First-principles data

Q: What does PBE give for a (11-20) slab of ZnSiN2 in #156 (6.1 Å film)?
A: The surface energy is 0.95 J/m2.

Task: estimate the PET-OMat-S+D3(BJ) (machine-learned potential) result for a (11-20) slab of LaCaNaI6 in #149 (11.9 Å film).
Answer: surface energy 0.30 J/m2

Q: What does r²SCAN+rVV10 give for a (100) slab of Al2Ba3Si2 in #71 (6.4 Å film) (remark: doubtful: it includes the strain energy of another functional's geometry)?
A: The surface energy is 0.93 J/m2.

Task: estimate the PET-OMat-S (machine-learned potential) result for a (010) slab of Nb2AsP in #44 (6.9 Å film).
Answer: surface energy 2.31 J/m2

Q: What does MACE-MPA-0 (machine-learned potential) give for a (0001) slab of alpha-Ga2O3 (4.5 Å film)?
A: The surface energy is 1.11 J/m2.

Task: estimate the LDA result for a (10-10) slab of Co2Rh in #164 (11.3 Å film) (remark: doubtful: it includes the strain energy of another functional's geometry).
Answer: surface energy 2.78 J/m2

Task: estimate the PET-OMat-S (machine-learned potential) result for a (010) slab of SnCa in #63 (5.6 Å film).
Answer: surface energy 0.39 J/m2

Q: What does PBE give for a (010) slab of BiNaS2 in #43 (8.8 Å film)?
A: The surface energy is 0.24 J/m2.

Task: estimate the r²SCAN result for a (110) slab of AgLi2Ge in #225 (8.7 Å film) (remark: doubtful: it includes the strain energy of another functional's geometry).
Answer: surface energy 0.59 J/m2

Task: estimate the PET-OMat-S (machine-learned potential) result for a (010) slab of NiZrHfP in #11 (5.4 Å film).
Answer: surface energy 1.98 J/m2

Task: estimate the PBE result for a (100) slab of PtPdNa4As4 in #12 (6.8 Å film).
Answer: surface energy 0.25 J/m2

Task: estimate the MACE-MPA-0 (machine-learned potential) result for a (0001) slab of Rh2O3 in #167 (18.7 Å film).
Answer: surface energy 0.80 J/m2

Task: estimate the PBEsol result for a (11-20) slab of AlScYN3 in #156 (4.8 Å film).
Answer: surface energy 2.56 J/m2

Q: What does PBEsol give for a (11-20) slab of InTaS2 in #187 (6.6 Å film)?
A: The surface energy is 1.22 J/m2.

Q: What does PBE+D3(BJ) give for a (101) slab of defect stannite In2ZnSe4 (5.2 Å film) (remark: doubtful: it includes the strain energy of another functional's geometry)?
A: The surface energy is 0.46 J/m2.

Q: What does PBE give for a (110) slab of gamma-AlTi (14.0 Å film)?
A: The surface energy is 1.65 J/m2.

Experiment gives TiO2 (rutile, P42/mnm) a mean surface energy of 2.2 J/m² (surface enthalpy).
Q: What does PBEsol give for a (001) slab of rutile (TiO2) (5.9 Å film)?
A: The surface energy is 1.10 J/m2.

Q: What does LDA give for a (110) slab of inverse Heusler RuMn2Si (4.1 Å film) (remark: doubtful: it includes the strain energy of another functional's geometry)?
A: The surface energy is 3.36 J/m2.

Q: What does PET-OMat-S (machine-learned potential) give for a (110) slab of MoGeSi in #107 (6.9 Å film)?
A: The surface energy is 1.69 J/m2.

Q: What does LDA give for a (100) slab of ZnMg2O3 in #11 (10.2 Å film)?
A: The surface energy is 3.00 J/m2.

Task: estimate the LDA result for a (010) slab of Sb4S3Te3 in #12 (8.1 Å film).
Answer: surface energy 0.40 J/m2

Q: What does PBEsol give for a (11-20) slab of NbTaN2 in #187 (5.9 Å film)?
A: The surface energy is 3.27 J/m2.

Q: What does r²SCAN give for a (110) slab of PbTlI3 in #63 (8.7 Å film)?
A: The surface energy is 0.16 J/m2.

Task: estimate the PBE result for a (110) slab of BaLi4N2 in #141 (5.5 Å film).
Answer: surface energy 0.90 J/m2

Task: estimate the MACE-MPA-0 (machine-learned potential) result for a (100) slab of Co2ThAs2 in #129 (6.2 Å film).
Answer: surface energy 1.21 J/m2

Task: estimate the RPBE result for a (110) slab of rutile IrO2 (9.6 Å film) (remark: doubtful: it includes the strain energy of another functional's geometry).
Answer: surface energy 1.27 J/m2

Q: What does LDA give for a (001) slab of altaite (PbTe) (12.9 Å film) (remark: doubtful: it includes the strain energy of another functional's geometry)?
A: The surface energy is 0.33 J/m2.

Task: estimate the PBE result for a (110) slab of Re2TaTi in #225 (6.7 Å film).
Answer: surface energy 3.11 J/m2

Q: What does PET-MAD-S 1.6 (machine-learned potential) give for a (010) slab of Sb4AsPS4 in #8 (5.9 Å film)?
A: The surface energy is 0.48 J/m2.

Q: What does PET-OMAD-S (machine-learned potential) give for a (11-20) slab of GaInPAs in #160 (4.1 Å film)?
A: The surface energy is 0.50 J/m2.

Task: estimate the SevenNet-0 (machine-learned potential) result for a (110) slab of IrNi in #123 (3.8 Å film).
Answer: surface energy 2.03 J/m2

Q: What does PBE give for the (010) surface of Ga2AlAs3 in Imm2 (18.1 Å film) (remark: doubtful: it includes the strain energy of another functional's geometry)?
A: The surface energy is 0.55 J/m2.